Computed values

Compound, Symmetry, Functional, E_form [eV/atom]
Zr₂BN, No. 166, r²SCAN, -1.29
Nb5Pd, Cmmm, r²SCAN, -0.10
Bi₃InTe₆, No. 166, r²SCAN+rVV10, -0.29
La₁₆MnCu₁₅Sb₃₂, No. 121, r²SCAN+rVV10, -0.85